{"compound": "Mg2PdNi", "space_group": "P4/mmm", "method": "RPA@r2SCAN", "formation energy [eV atom⁻¹]": -0.43}
{"compound": "Sc3Ag2Zn3", "space_group": "P-62m", "method": "rev-vdW-DF2", "remark": "doubtful: it includes the strain energy of another functional's geometry", "formation energy [eV atom⁻¹]": -0.23}
{"compound": "InGa5As5Sb", "space_group": "P3m1", "method": "vdW-DF3-opt1", "formation energy [eV atom⁻¹]": -0.22}
{"compound": "ordered K2Te0.5Se0.5", "space_group": "P4/mmm", "method": "PBEsol+D3(BJ)-ATM", "formation energy [eV atom⁻¹]": -1.06}
{"compound": "Li2CdGeSe2S2", "space_group": "P1", "method": "MACE-MPA-0 (machine-learned potential)", "formation energy [eV atom⁻¹]": -0.81}
{"compound": "Ti2SnO6", "space_group": "P-31m", "method": "MACE-MPA-0 (machine-learned potential)", "formation energy [eV atom⁻¹]": -2.68}
{"compound": "Pb2ScNbO6", "space_group": "P4/mmm", "method": "DFT-PBEsol", "formation energy [eV atom⁻¹]": -2.32}
{"compound": "ScCdPt4", "space_group": "F-43m", "method": "optB88-vdW", "remark": "doubtful: it includes the strain energy of another functional's geometry", "formation energy [eV atom⁻¹]": -0.70}